First-principles data

Crystal  Symmetry  Functional  Remark  Total magnetic moment per atom [μ_B/atom]
orthorhombic ScZnRbTe3  #63  r2SCAN+rVV10  -  0.00
antiperovskite Cr3AsN  -  DFT-r2SCAN  the magnetic order is undecided  0.21
orthorhombic InAsS  #62  r2SCAN+rVV10  -  0.00
Zn5Al2S8  I-4m2  DFT-r2SCAN  -  0.00
Ca10Si3O12(SO4)3F2  Pm  DFT-r2SCAN  -  0.00
rhombohedral Al7Hf6  #166  DFT-r2SCAN  -  0.00
VFeP  Pnma  DFT-r2SCAN  -  0.00
Co2Al  P-3m1  DFT-r2SCAN  -  0.96